First-principles data

Within r²SCAN, Ta on Zr's site next to a vacancy of O in monoclinic ZrO2 (P21/c) (charge -3, on the O site with 3 Zr at 2.05 to 2.16 Å) (remark: such values missed their lab check, which had only other elements) is found to have an initial-state Zr 3d BE shift vs. pristine bulk (one atom, 2.2 Å from defect center) of -2.00 eV, an initial-state Zr 3d BE shift vs. pristine bulk (one atom, 2.3 Å from defect center) of -1.44 eV, an initial-state Zr 3d BE shift vs. pristine bulk (one atom, 3.3 Å from defect center) of -0.89 eV, an initial-state Zr 3d BE shift vs. pristine bulk (one atom, 3.9 Å from defect center) of -0.68 eV and an initial-state Zr 3d BE shift vs. pristine bulk (one atom, 4.9 Å from defect center) of -0.58 eV.